LAK on r2SCAN geometries run on low-density amorphous structure of InGaZnO4 at 5.24 grams per cubic centimetre, Ga atom (neighbours O at 1.84, 1.85 and 1.94 Å; H at 1.58 Å; nearest metal Ga at 3.02 Å; 1.58 Å from the defect) at an O vacancy holding one H (charge -1; as H on metal; the missing O was bonded to 2 Ga and 1 Zn; nearest metals Ga at 1.8 Å, Zn at 2.0 Å, Ga at 2.8 Å, Zn at 3.1 Å and Zn at 3.6 Å) (remark: such values missed their lab check; a learned potential made the glass; it may ionize in a larger cell; metals trap two of the electrons, and in HSE06 such forms are almost never as stable as charge +1; the sign means little, as η is near 1) finished: quadrupole coupling C_Q of ⁷¹Ga = 18.4 MHz, field-gradient asymmetry η = 0.97